At the rev-vdW-DF2 level, Pt(CH3)2(CO)2(ads) → Pt(CH2)(CH3)(CO)2(ads) + H(ads) on Si-terminated PtSi(011), axes b < a < c, at an Pt precoverage of 17.7 nm⁻² (in-plane cell area 1.58 nm²) (remark: this method missed its lab check on clean surfaces' barriers; an adsorbed state may be short-lived; it may split as it lands; the surface itself rearranges; only an estimate, as no saddle converged) shows an intrinsic activation energy of the surface step, from the adsorbed reactant of 0.52 eV. At the DFT (r2SCAN) level, an O atom (bonded to 1 In and 3 Zn; 3.99 Å from the defect) at an O vacancy holding one H (charge -1; as H on metal; the missing O was bonded to 2 In and 2 Zn; nearest metals In at 1.7 Å, Zn at 1.9 Å, In at 2.1 Å, Zn at 2.4 Å and Ga at 3.4 Å) in InGaZnO4 (amorphous, quench rate = 3 K/ps) (remark: such values missed their lab check; a learned potential made the glass; it may ionize in a larger cell; metals trap two of the electrons, and in HSE06 such forms are almost never as stable as charge +1) shows a C_Q (e²qQ/h) of ¹⁷O of -2.49 MHz and an EFG asymmetry parameter η of 0.81. At the HSE06 ΔSCF on r2SCAN geometries level, the nearest metal to an H on metal at interstitial H (charge -1) in amorphous mixed oxide of indium, gallium and zinc in the atomic proportions 3:2:1 (remark: not checked against measurements; a learned potential made the glass; some sites include a lasting rearrangement of the glass; most sites probably have a lower form) shows an intersite spread in the chemical shift of the Ga 2p photoelectron binding energy (1σ, restricted to the 9 sites where that atom is Ga) of 0.15 eV and an intersite spread in the chemical shift of the Zn 2p photoelectron binding energy (1σ, restricted to the 7 sites where that atom is Zn) of 0.21 eV. According to hybrid DFT (HSE06), a Si atom (bonded to 4 O at 1.59 to 1.66 Å; 2.4 Å from the defect's centre; 3.1 Å into the amorphous SiO2 from the interface at the C face (000-1) of 4H-SiC) at an O vacancy (charge +1; spin moment 1 μB; 5.4 Å into the amorphous SiO2 from the interface at the C face (000-1) of 4H-SiC) in a stack of nitrided SiO2 on the polar faces of 4H-SiC (remark: one small model of the interface; the carrier is trapped on other atoms nearby) has a q_Si (IAO, ground state) of 1.80 e. According to rev-vdW-DF2, the dissociation step *HCOOH → *HCO + *OH on F/Ir(211) with 12.8 F atoms per nm² already on the surface (in-plane cell area 1.09 nm²) (remark: this method missed its lab check on clean surfaces' barriers; the layer rearranges into a higher form than its reference, and a lower one may exist; the barrier may be too high, as the path starts above the reactants' lowest state) has a reverse barrier referenced to the products adsorbed separately of 0.82 eV. According to DFT (r2SCAN), an O-site vacancy complexed with La substituting for Zr in ordered Hf0.5Zr0.5O2 (Pc) (polar o-phase, (001) planes stacked Hf/Zr/Hf/Zr, q = -3, O site with 2 × d(Zr–O) of 2.04–2.16 Å and 1 × d(Hf–O) of 2.13 Å) (remark: such values missed their lab check, which had only other elements) has an initial-state chemical shift of the zirconium 3d binding energy for one atom 2.7 Å from the centre of the defect, referenced to the perfect lattice of -1.51 eV and an initial-state chemical shift of the zirconium 3d binding energy for one atom 4.0 Å from the centre of the defect, referenced to the perfect lattice of -0.75 eV. According to LAK with a full core hole on r2SCAN geometries, an O atom (neighbours Zn at 1.86 Å (which has 3 O), Zn at 1.95 Å (4 O), Zn at 2.02 Å (4 O), Zn at 2.12 Å (5 O); 2.69 Å from the defect) at an O vacancy (charge +2; the missing O was bonded to 1 In and 3 Zn; nearest metals Zn at 2.2 Å, Zn at 2.4 Å, Zn at 2.4 Å, In at 2.6 Å and Zn at 3.1 Å) in amorphous In-Zn oxide (In:Zn = 1:3) (1 eV broadening, energy scale calibrated to ZnO's measured peak) (remark: such values missed their lab check; a learned potential made the glass) has a X-ray absorption onset E_onset at the O K edge (0.25 Mb criterion) of 531.21 eV, an O K-edge XAS centroid (528–548 eV) of 539.08 eV, an O K-edge XAS peak position (1st of 5 peaks) of 534.2 eV, a photon energy of O K-edge absorption peak 2 of 5 of 537.8 eV, a photon energy at the 3rd of 5 O K-edge absorption maxima of 540.7 eV and an E_peak (O K-edge XAS, peak 4 of 5) of 543.3 eV. According to binary-encounter-Bethe (BEB) theory on Hartree-Fock orbitals with an ωB97M-V threshold, gaseous Pt(MeCp)HMe2 (name: hydridodimethyl(methylcyclopentadienyl)platinum) (remark: not checked against measurements) has a peak total electron-impact ionisation cross-section of 25.5 Å² and an electron energy at the peak of the ionisation cross section of 74 eV. According to DFT (r2SCAN), N substituting for O complexed with Mg substituting for Ga in monoclinic Ga2O3 (q = 0, sites: O (3 Ga at 1.84–1.94 Å) and Ga (6 O at 1.94–2.07 Å)) has a q_Bader(Ga) averaged over 2 atoms 3.2 Å from the defect center of 2.00 e and a q_Bader(O) averaged over 2 atoms 3.7 Å from the defect center of -1.31 e. At the DFT (r2SCAN) level, V_N near the Al2O3/Al0.25Ga0.75N(0001) interface (0.9 Å into the Al0.25Ga0.75N from interface 2, the N face, (000-1), of Al0.25Ga0.75N against Al2O3, at a site bonded to 1 Al + 3 Ga, Fermi level at the VBM of Al0.25Ga0.75N, against N2 molecules) (remark: one site in one model; not checked against measurements) shows a formation energy of the +2 charge state of 0.29 eV, a formation energy of the +1 charge state of 0.72 eV, a formation energy of the 0 charge state of 3.70 eV and a formation energy of the -1 charge state of 7.14 eV. According to PBEsol on HSE06 geometries, F substituting for O complexed with Al substituting for Hf in HfO2 (Pca2_1) (q = -1, S = 1/2, 3-fold coordinated O site with a mean Hf–O distance of 2.10 Å, approximate C1 symmetry) (remark: this charge is never the stable one; the electron may be partly the host's own) has an integrated spin density summed over all Al sites of 0.00 electrons, an integrated spin density summed over all F sites of 0.06 electrons, an integrated spin density summed over all Hf sites of 0.62 electrons and an integrated spin density summed over all O sites of 0.32 electrons. According to ωB97M(2) with measured sublimation enthalpies, the reaction Cu(hfac)(cod)(g) + 1/2 H2(g) → Cu(s) + Hhfac(g) + cod(g) (Hhfac: hexafluoroacetylacetone (enol), cod: 1,5-cyclooctadiene, hfac: hexafluoroacetylacetonate) (remark: the same calculation in ωB97M-V missed its lab check) has a ΔH_298K for the reaction of 0.46 eV. At the DFT (PBEsol) level, Al/Cl co-substituted polar orthorhombic ZrO2, Al at 3.12% of the cation sublattice and Cl at 1.56% of the anion sublattice (zero stress, single Zr31AlO63Cl SQS cell, homogeneous polarization switching with polar and spacer layers interchanged) (remark: the same calculation in r2SCAN+rVV10 missed its lab check; real films switch at far lower fields) shows an intrinsic Ec from the steepest slope of the path (forward) of 9.5 MV/cm and a backward-switching intrinsic Ec, from the steepest gradient of the energy–polarization path of 5.2 MV/cm. At the HSE06 on r2SCAN geometries level, interstitial Ag at the perfect screw dislocation in Ge (Fd-3m) (Burgers vector 1/2⟨110⟩, line along ⟨110⟩, core structure: glide set, reconstructed with a double period, one defect per 16.1 Å of line) (remark: not checked against measurements; an electronic state is unsure) shows a stable q (core site, EF 48% of the way from VBM to CBM) of 1 e and a most stable charge state in the bulk with the Fermi level 48% of the way up the gap of 1 e. At the HSE06 on r2SCAN geometries level, an In atom (bonded to 6 O at 2.10 to 2.32 Å) in amorphous mixed oxide of indium, gallium and zinc in the atomic proportions 2:1:1 (pristine, quenched model 8) (remark: such values missed their lab check, which had only other elements; a learned potential made the glass) shows a QCC C_Q for In-115 of 57 MHz. At the PBEsol ΔSCF on r2SCAN+rVV10 geometries level, an F atom (bonded to C, and to Zr of the surface; F-C 1.44 Å, F-surface Zr 2.56 Å; one of 2 alike) of intact adsorbed hexafluorobutadiene on clean monoclinic ZrO2(-111) surface (adsorbed at an areal density of 0.75/nm²) (remark: not checked against measurements; at best metastable, as a reacted form is lower) shows a F 1s core-level shift vs. the mean of the 2 F atoms bonded to C in gas-phase C4F6 of -2.51 eV. At the DFT (r2SCAN) level, an In atom (bonded to 5 O; 2.69 Å from the defect) at two interstitial H from a split H2 (charge 0; as one H on metal and a hydroxyl; the metals nearest to either H are In at 1.8 Å, Ga at 2.3 Å, In at 2.7 Å, In at 2.7 Å and In at 2.8 Å) in amorphous In-Ga-O with In:Ga = 1:1 (remark: not checked against measurements; a learned potential made the glass; with the core hole its sign may differ) shows an initial-state contribution to the In 1s binding energy shift from the average over In atoms in the defect-free film of 0.07 eV and an In 1s binding energy shift in the initial-state approximation, relative to the same atom without the defect of 0.17 eV. According to RPBE//rev-vdW-DF2, the reaction SiBr* + H* → HBr* + Si* on W(110) (remark: not checked against measurements) has an energy of reaction with all species adsorbed separately of 1.83 eV. At the rev-vdW-DF2 level, CH3 adsorbed on the Al-terminated Al3Ti(110) surface pre-covered by 17.9 Ti nm⁻² (in-plane cell area 1.4 nm²) (remark: the program warned about an electronic state) shows a d_min(C–Ti), adsorbate C to surface Ti of 2.33 Å and a d_max(C-H) within the adsorbate of 1.12 Å. At the PBEsol ΔSCF on r2SCAN geometries level, P substituting for S in zinc-blende ZnS (charge -1, atom: S with 4 Zn at 2.31 to 2.38 Å, 3.8 Å from the defect) (remark: such values missed their lab check, which had only other elements) shows a S 2p core-level shift relative to the perfect crystal of -0.44 eV. At the DFT (r2SCAN) level, an O atom (bonded to 3 In; 3.09 Å from the defect) at interstitial H (charge +1; as a hydroxyl; nearest metals Ga at 2.3 Å, Ga at 2.4 Å, In at 2.5 Å, Ga at 3.0 Å and In at 3.0 Å) in amorphous In-Ga-O with In:Ga = 1:2 (remark: not checked against measurements; a learned potential made the glass; without the cell's charged background, about 0.2 eV higher per unit of positive charge; with the core hole its sign may differ) shows an initial-state contribution to the O 1s binding energy shift from the average over O atoms in the defect-free film of -0.34 eV and an O 1s binding energy shift in the initial-state approximation, relative to the same atom without the defect of 0.07 eV. At the G0W0@ωB97X-D3(BJ)//ωB97X-D3(BJ) level, gaseous Mo(EtCp)2 (name: bis(ethylcyclopentadienyl)molybdenum) (remark: not checked against measurements) shows an ionisation energy of occupied level 13, counted from the highest, degenerate levels grouped of 12.9 eV, an ionisation energy of occupied level 14, counted from the highest, degenerate levels grouped of 12.9 eV, an ionisation energy of occupied level 15, counted from the highest, degenerate levels grouped of 13.4 eV, an ionisation energy of occupied level 16, counted from the highest, degenerate levels grouped of 13.5 eV, an ionisation energy of occupied level 17, counted from the highest, degenerate levels grouped of 13.6 eV and an ionisation energy of occupied level 18, counted from the highest, degenerate levels grouped of 14.4 eV. At the DD-r2SCAN level, Nb substituting for In in cubic InP (F-43m) (most favourable atomic arrangement for each defect charge) shows a principal value of the isotropic elastic dipole tensor, P, for q = 0 (positive = expansive) of -1.4 eV. According to DD-PBE0 on HSE06 geometries, Al substituting for Y in cubic Y2O3 (charge +2, spin 1, on the Y site with 6 O at a mean 2.28 Å, about C2 symmetry, nucleus: Y with 6 O at 2.24 to 2.37 Å, 4.96 Å from the atom with the most spin, mean of 2 alike) (remark: the isotropic part lacks core polarization) has a ⁸⁹Y isotropic hyperfine coupling constant of -0.36 MHz and a ⁸⁹Y dipolar hyperfine coupling constant T (A∥ = A_iso + 2T) of -0.30 MHz. According to hybrid DFT (HSE06), a Si vacancy near the interface in a HfO2/SiO2/Si0.75Ge0.25(001) stack, Si0.75Ge0.25 strained to Si (at 7.3 Å into Si0.75Ge0.25 off interface 4, the Si0.75Ge0.25 (001) lower face bordering SiO2, with bonds to 1 Ge and 3 Si) (remark: one site in one model; this method missed its lab check) has a 73Ge isotropic hyperfine interaction at the main spin-bearing atom, charge state 0 of -77.0 MHz. At the optB88-vdW//rev-vdW-DF2 level, the reaction Ru(dmpd)* → Ru* + dmpd* on Ru(10-15) precovered with 13.3 O per nm² (1.35 nm² cell, dmpd: 2,4-dimethylpentadienyl) (remark: the same calculation in rev-vdW-DF2 missed its lab check on clean surfaces' barriers; the surface itself rearranges; the layer rearranges into a higher form than its reference, and a lower one may exist; the search may have missed a lower arrangement of the layer; the clean surface was searched harder than the layer; only an estimate, as no saddle converged; it binds differently on the clean surface; the clean surface's value is doubtful) shows a transition-state destabilisation relative to the clean surface, both energies referenced to the gas (positive = less stable) of 4.42 eV. According to DFT (r2SCAN), aluminum- and hydrogen-doped tetragonal ZrO2 (space group P42/nmc) with Al on 6.25% of the cation sites and H on 3.12% of the anion sites (zero stress, one Zr30Al2O62H2 special quasirandom structure (SQS)) (remark: the same calculation in r2SCAN+rVV10 missed its lab check) has a total energy difference with respect to the polar Pca2_1 polymorph of 0.3 meV per formula unit. According to DD-r2SCAN, Sc substituting for Sn in tetragonal rutile SnO2 (most favourable atomic arrangement for each defect charge) (remark: not checked against measurements) has a (+/0) defect level above the top of the valence band of 0.95 eV, a pressure dependence of the (+1/0) level above EV, d(ET − EV)/dP of -7 meV/GPa and a d(EC − ET)/dp, +1/0 level of 60 meV/GPa. At the hybrid DFT (HSE06) level, Au substituting for Al in wurtzite AlN (charge +1, spin 3/2, about C3v symmetry, nucleus: N with 3 Al at 1.89 to 1.91 Å and 1 Au at 2.11 Å, 2.11 Å from the atom with the most spin, mean of 3 alike) shows an integrated p spin density inside the atomic PAW sphere of 0.312 electrons. At the r2SCAN ΔSCF on r2SCAN+rVV10 geometries level, an N atom (bonded to 2 C and Hf) of intact adsorbed HfCp(NMe2)3 on (111)-oriented bixbyite In2O3 with a bare surface (adsorbed at an areal density of 0.56/nm²) (remark: its lab check passed, but had no case like this; at best metastable, as a reacted form is lower) shows a N 1s core ionization energy (relative to the vacuum level of the surface with no adsorbate, calibrated using one experimental peak) of 402.78 eV. At the HSE06 on r2SCAN geometries level, an O atom (bonded to 1 In, 1 Ga and 1 Zn; 3.55 Å from the defect) at interstitial H (charge -1; as a hydroxyl; nearest metals In at 2.6 Å, In at 2.7 Å, In at 2.7 Å, In at 2.7 Å and In at 2.7 Å) in amorphous mixed oxide of indium, gallium and zinc in the atomic proportions 4:1:1 (remark: such values missed their lab check; a learned potential made the glass; the structure isn't a minimum in HSE06; it may ionize in a larger cell; metals trap two of the electrons, and in HSE06 such forms are almost never as stable as charge +1) shows a C_Q (e²qQ/h) of ¹⁷O of 4.31 MHz. At the r2SCAN+rVV10 level, a gain peak (mostly the umbrella of CH3 bonded to Si) in the infrared difference spectrum (after less before, reacting groups only, field normal to the surface, 20 cm-1 line width) of the step O-H* + SiMe3(NMe2) → O-SiMe3* + HNMe2 on hydroxylated α-Al2O3(1-102), with 4.1 terminal OH and 4.1 bridging OH per nm² (1.2 nm² cell) (remark: such values missed their lab check in r2SCAN+rVV10; the product may have lower forms) shows a harm. freq. of 1262 cm-1.